With r2SCAN, we obtain for Cu3AuAg2Zn8 in Pm a mean distance from Au to its 11 nearest neighbours of 2.749 Å and a mean distance from Cu to its 11 nearest neighbours of 2.656 Å.